Calculated properties

Formula	System	Theory	Remark	Work function [eV]
WCo3	(100) film, about 8 Å thick ({0001} on the underlying hexagonal axes), with Ir for the outermost Co	DFT-LDA	doubtful	5.24